First-principles data

| formula | system | functional | remark | result |
|---|---|---|---|---|
| reaction WCl5(C2H4)(g) + e⁻ → WCl4(C2H4)⁺(g) + Cl(g) + 2e⁻ | - | ωB97M-V//ωB97X-D3(BJ) | not checked against measurements | 0 K thermochemical threshold energy 10.54 eV |
| wurtzite AlN with Lu on 33.3% of the cation sites | (0001) film at +3% biaxial strain, one quasi-random Al32Lu16N48 cell | r2SCAN+rVV10 | - | mass density 6.037 g/cc; effective polar phonon frequency perpendicular to c 542 cm^-1; effective IR-active phonon frequency for E ∥ c 436 cm^-1 |
| Gd:Hf0.5Zr0.5O2 in the antipolar Pbca phase, 6.25 cation% Gd, with compensating V_O on 1.56% of O sites | clamped to the polar phase's (111) plane at -2% biaxial strain, in its own lowest orientation, one quasi-random Hf15Zr15Gd2O63 cell | HSE06 on r2SCAN+rVV10 geometries | not checked against measurements | ΔE vs. polar Pca21 film -5.1 meV per formula unit |
| clean tungsten (110) surface | reaction Mo(CO)6 → Mo(CO)6* (between the inhibitors) at a full inhibitor layer of isopropanol (bound by iPrOH → C3H7O* + ½ H2; 4.0 per nm²), less one molecule per cell,, 1.48 nm² cell, gas at 10 Pa | transition-state theory on r2SCAN+rVV10 | not checked against measurements; from a constrained structure, not a true saddle; the inhibitors move aside, over an unknown barrier; the top may be a constrained point on the way into the layer; with estimated vibrations | log10 of the net turnover frequency in s⁻¹ at 150 °C, neglecting competing reactions -5.5; log10 of the net turnover frequency in s⁻¹ at 250 °C, neglecting competing reactions -4.9; log10 of the net turnover frequency in s⁻¹ at 350 °C, neglecting competing reactions -4.4 |
| the Σ3 (110)/(114)[1-10] asymmetric tilt grain boundary in fcc Cu | - | DFT-r2SCAN | - | d_min(Cu-Cu) 2.42 Å |
| Cu2O(100) surface bearing 5.6 bridging OH groups per nm², representing the native oxide of copper | reaction Ru(dmpd)2 → C14H21Ru* + H* (by C-H scission; Ru(dmpd)2 = bis(2,4-dimethylpentadienyl)ruthenium), 1.43 nm² cell | HSE06-D3(BJ)//r2SCAN+rVV10 | not checked against measurements | E(adsorbed products) − E(separated reactants) 0.26 eV |
| the gas-phase dissociation SiCl2(NH3) → SiCl2 + NH3 | - | B2GP-PLYP-D3(BJ)//ωB97X-D3(BJ) | not checked against measurements | BDE(0 K) 0.86 eV |
| the gas-phase dissociative electron attachment e⁻ + TiF(OH) → TiF⁻ + OH | - | ωB97M-V//ωB97X-D3(BJ) | not checked against measurements | 0 K thermochemical threshold energy 4.23 eV |